Computed values

Calculations on an Al atom (bonded to 7 Ti at 2.72 to 2.90 Å, 1 Al at 2.74 Å and 1 Hf at 3.35 Å; bonded to the added Al; in the electrode's outer plane) at Al on Ti's site (in the electrode's outer plane) in a stack of (001)-oriented monoclinic HfO2 between (001)-oriented Ti3AlC electrodes with r²SCAN ΔSCF (remark: atoms' shifts narrowly missed their lab check; one small model of the interface; the stack's own moments are left out) yield an Al 2p BE (vs. E_F, calibrated to one measured line) of 71.75 eV. Calculations on an added Al atom (bonded to 3 O at 1.83 to 1.92 Å and 1 Ti at 2.88 Å; 2.8 Å into the orthorhombic Hf0.5Zr0.5O2 from the electrode's outer plane that the polarization points towards) at Al on Zr's site (2.8 Å into the orthorhombic Hf0.5Zr0.5O2 from the electrode's outer plane that the polarization points towards) in a stack of orthorhombic Hf0.5Zr0.5O2 between TiN(111) electrodes with LAK ΔSCF on r²SCAN geometries (remark: atoms' shifts narrowly missed their lab check; one small model of the interface; the stack's own moments are left out; the oxide's binding energies are probably too high) yield an Al 2p BE (vs. E_F, calibrated to one measured line) of 74.51 eV. With PBEsol ΔSCF on r²SCAN geometries, we obtain for an Al atom (bonded to 4 O at 1.70 to 1.82 Å; 5.2 Å into the amorphous Al2O3 from the electrode's outer plane) in a stack of Mo(110)/amorphous Al2O3/Mo(110) stack (remark: atoms' shifts narrowly missed their lab check; one small model of the interface; the stack has a lower, rebuilt form; the oxide's binding energies are probably too high) an Al 2p BE (vs. E_F, calibrated to one measured line) of 75.01 eV. Calculations on an Al atom (bonded to 3 O at 1.75 to 1.86 Å and 1 N at 1.83 Å; bonded to the added N; 2.9 Å into the amorphous Al2O3 from the electrode's outer plane) at N on O's site (1.9 Å into the amorphous Al2O3 from the electrode's outer plane) in a stack of TiN(001)/a-Al2O3/TiN(001) (+5.2 O/nm²) with LAK ΔSCF on r²SCAN geometries (remark: atoms' shifts narrowly missed their lab check; one small model of the interface; the stack has a lower, rebuilt form; the oxide's binding energies are probably too high) yield an Al 2p BE (vs. E_F, calibrated to one measured line) of 73.58 eV.